First-principles data

(101) face of α-cristobalite (SiO₂) bearing 4.9 single silanols (≡Si–OH) per square nanometre, reaction O-Sn(OMe)3* + H2O → O-Sn(OH)(OMe)2* + MeOH (co-reactant's ligand exchange; following O-H* + Sn(OMe)4 → O-Sn(OMe)3* + MeOH; the grafted Sn is bonded to one O and one OH of the surface), 1.63 nm² cell / r²SCAN+rVV10 / TS bond length of the new H-O bond: 1.23 angstrom / TS bond length of the new Sn-O bond: 2.17 angstrom / TS bond length of the scissile O-H bond: 1.23 angstrom / TS bond length of the scissile Sn-O bond: 2.10 angstrom / lower bound on the magnitude of the unstable-mode frequency at the transition state: 853 cm-1